Computed values

crystal	symmetry	system	measured	functional	remark	result
monoclinic Pb4 Se4 Sn1 Te1	Cm, No. 8	neutral Pb vacancy defect (VPb) (site 2 of 4), 30-atom cell, μ_i = μ_i(pure element)	-	r²SCAN	-	defect formation energy 1.9 eV
trigonal Ba3 Nb2 O9 Sc1	P-3m1, No. 164	neutral Ba vacancy defect (VBa) (site 2 of 2), 45-atom cell, μ_i = μ_i(pure element)	-	r2SCAN+SOC	-	defect formation energy 3.2 eV
Cd4GeSe6	Cc	-	-	r²SCAN	-	lattice constant a 13.00 Å; lattice constant b 7.503 Å; lattice constant c 13.01 Å
monoclinic Mo1 Nb1 W4	C2/m, No. 12	W-site Ta (TaW) (next to 2 Mo, 1 Nb and 5 W), 1 out of 24	-	HSE06	-	substitution energy -0.3 eV
LaY2In6	P6/mmm	(10-10) surface, 22.1 Å film	-	HSE06	doubtful: it includes the strain energy of another functional's geometry	surface energy 0.7 J/m2
monoclinic Au1 Ba1 Sb1 Se3	P21/m, No. 11	-	-	PET-MAD-S 1.6 (machine-learned potential)	-	shear modulus (Hill average) 17.77 GPa; Young's modulus (Hill average) 45.87 GPa; Poisson's ratio (Hill average) 0.290; longitudinal speed of sound in a polycrystal 2.970 km/s; transverse speed of sound in a polycrystal 1.614 km/s; elastic Debye temperature 176.3 K
hexagonal As1 P2 Ta3	P-6m2, No. 187	P-site S (SP), 1 out of 8	-	revTPSS	-	density of states within about 0.4 eV of the Fermi level 0.192 states/eV per atom
monoclinic Ag5 Al7	Pm, No. 6	neutral Ag vacancy defect (VAg) (site 3 of 4), 24-atom supercell	-	LDA	-	density of states within about 0.4 eV of the Fermi level 0.309 states/eV per atom
tetragonal Cr5 V3 (110)	P4/mmm, No. 123	t_film = 10.1 Å	-	PBEsol	-	work function 4.8 eV
tetragonal Al2 Ge1 S1 (110)	I-42d, No. 122	t_film = 3.9 Å	-	EV93	-	electron affinity 3.3 eV
orthorhombic Al1 C3 Y3	Pmma, No. 51	C-site O (OC) (next to 1 Al), 1 out of 12	-	LDA	-	density of states within about 0.4 eV of the Fermi level 0.319 states/eV per atom
tetragonal Ge3 Ru4 Ti1	I4/mmm, No. 139	Ti-site Mn (MnTi), 1 out of 4	-	r²SCAN	doubtful	substitution energy 1.6 eV
CrTiCN	P-1	neutral Cr vacancy (next to 4 C and 2 N), 32-atom cell, from the pure elements	-	r2SCAN-L	doubtful: it includes the strain energy of another functional's geometry	defect formation energy 3.6 eV
monoclinic C1 S2 Se1 Y4	P2/m, No. 10	-	-	HSE06	-	bulk modulus 97 GPa
triclinic Ag4 Cu4 Pt1 Ru5	P-1, No. 2	-	-	HSEsol	-	calculated band gap 0.0 eV
marcasite-type OsTe2	-	-	-	HSE06	doubtful: it includes the strain energy of another functional's geometry	energy of formation -0.3 eV/atom
rhombohedral Cd5 Mg1 S2 Se4	R3, No. 146	Cd-site Ga (GaCd) (next to 1 S and 3 Se), 1 out of 10	-	PET-OMat-S (machine-learned potential)	-	substitution energy 0.6 eV
Hf3Rh2PdAl3	P-62m	(10-10) surface, 12.3 Å film	-	PBEsol	-	density of states within about 0.2 eV of the Fermi level 0.727 states/eV per atom
ScInW2O8	P-3m1	-	-	N12	-	onset of strong absorption (10 per μm) 4.315 eV; reflectance at 589 nm 12.32 %; refractive index at 589 nm 2.081; extinction coefficient at 589 nm 0.000; refractive index at 193 nm 1.741; extinction coefficient at 193 nm 1.449
triclinic Ga2 In6 S1 Se1 Te6	P1, No. 1	-	-	r²SCAN	doubtful: it includes the strain energy of another functional's geometry	energy of mixing from In3GaTe3Se and In3GaTe3S in the Cm structure 0.309 meV/atom
tetragonal Ni1 Ru2 Y3	P4/mmm, No. 123	-	-	r²SCAN	-	density of states within about 0.4 eV of the Fermi level 0.485 states/eV per atom
chalcopyrite AgAlSe2	-	Ag-site Lu (LuAg), 1 out of 8	-	r²SCAN	-	lattice constant a 6.039 Å; lattice constant c 11.05 Å; mean distance from the doped site to its 4 nearest neighbours 2.699 Å; change in volume per atom 2.307 %
In2GaAlAs4	P3m1	-	-	r²SCAN	-	lattice constant a 4.152 Å; lattice constant c 13.72 Å
tetragonal P2 Ru4 Y1 (001)	P42/mnm, No. 136	t_film = 3.7 Å	-	HSE06	doubtful: it includes the strain energy of another functional's geometry	surface energy 2.3 J/m2
triclinic Li4 O5 Te1	P-1, No. 2	Li-site Mg (MgLi) (site 2 of 5), 1 out of 16	-	BLYP	doubtful: it includes the strain energy of another functional's geometry	substitution energy -0.6 eV
B3 BeSe	-	-	band gap 4.2 eV	HISS	-	calculated widest gap near the Fermi level 3.849 eV; calculated gap between filled and empty levels 3.849 eV
monoclinic Ag1 Pt2 Se4	P2/m, No. 10	Se-site Br (BrSe) (next to 1 Ag and 3 Pt), 1 out of 16	-	PBEsol	-	calculated gap between filled and empty levels 0.000 eV
BaAg2GeS4	I222	(001) surface, 15.9 Å film	bulk BaAg2GeS4 (tetragonal, I-42m): band gap 2.12 eV	HSE12	-	calculated band gap 2.4 eV
hexagonal Ge3 Hf5	P63/mcm, No. 193	Ge-site Co (CoGe), 1 out of 12	-	PBEsol	-	density of states within about 0.4 eV of the Fermi level 0.589 states/eV per atom
rhombohedral Mg1 Pb3 S2 Se2 (11-20)	R3m, No. 160	t_film = 10.3 Å	-	HISS+SOC	-	electron affinity 4.2 eV
tetragonal Mo1 Pd8 (110)	I4/mmm, No. 139	t_film = 11.6 Å	-	r²SCAN	-	surface energy 1.6 J/m2
orthorhombic Ba1 Bi1 Ca1 Cd1 P1	Cmc21, No. 36	-	-	r²SCAN	-	energy of formation -1.0 eV/atom